First-principles data

TaCo₆Si₆ (P6/mmm), (101̄1) facet, 10.9 Å film | HSE06 | density of states N(E) averaged over approximately EF ± 0.2 eV: 0.318 states/eV per atom
Ni2AuIn4 (R-3m) | HSE12s | density of states N(E) averaged over approximately EF ± 0.2 eV: 0.360 states/eV per atom
MgYNi₂Si₂ (P3̄m1), (112̄0) facet, 6.0 Å film | MGGAC | density of states N(E) averaged over approximately EF ± 0.2 eV: 0.578 states/eV per atom
Ba₂Ca₃Ag₂ (C2/m), (110) facet, 4.2 Å film | rev-vdW-DF2 | density of states N(E) averaged over approximately EF ± 0.2 eV: 0.804 states/eV per atom
C54 TiSi2 (Fddd), (110) surface, 8.2 Å film | rMS-RPBEl | density of states N(E) averaged over approximately EF ± 0.2 eV: 0.539 states/eV per atom
SrMg2Zn2 (I4/mmm) | HSE06 | density of states N(E) averaged over approximately EF ± 0.2 eV: 0.519 states/eV per atom
CuGe (P6₃/mmc), (101̄0) facet, 13.1 Å film | HSEsol+SOC | density of states N(E) averaged over approximately EF ± 0.2 eV: 0.359 states/eV per atom
Fe₄CoGa₂ (R3̄m) | PBEsol | density of states N(E) averaged over approximately EF ± 0.2 eV: 0.804 states/eV per atom | spin polarisation near the Fermi level: -19.55 % | G_Hill: 84.03 GPa | Hill Young's modulus EH: 216.1 GPa | elastic stiffness coefficient c11: 311.9 GPa | elastic stiffness coefficient c12: 94.16 GPa